noncrystalline SiO2 with a mixed termination of Me3SiO (2.1 per nm²) and OH (2.1 per nm²), etch step (*O)3Si(OSi(CH3)3) + HCl(g) → (*O)3SiCl + Si(CH3)3(OH)(g) (HCl replacing OSi(CH3)3), at the Si that starts bonded to O at 1.59, O at 1.61, O at 1.65 and O at 1.65 Å, whose 1.59 Å bond breaks, 1.45 nm² cell by HSE06-D3(BJ)//r2SCAN+rVV10 (remark: r2SCAN+rVV10 missed its lab check on barriers; a higher saddle may lie on the way; one patch of a glass that a learned potential made; one site of one small amorphous model; the saddle covers only a later part of the step) -> energy barrier from the adsorbed reactants to the transition state 1.44 eV, transition state energy E_TS referenced to the free reactants 1.04 eV
amorphous SiOₓ with x = 1.5 (modelled as Si44O66), reaction Si-Si + HCl → Si-Cl + H-Si of one molecule with one Si-Si bond, at one 2.3 Å bond picked for a low transition state, with the attacked Si bonded to 2 O and 2 Si, and the leaving Si to 3 O and 1 Si at angles of 107°, 108° and 116° to the bond by PBE0-D3(BJ) on r2SCAN+rVV10 geometries (remark: the same calculation in r2SCAN+rVV10 missed its lab check on reaction energies; the glass is a bond-switching model) -> reaction energy relative to the gas-phase molecule and the pristine glass (negative = exothermic) -0.12 eV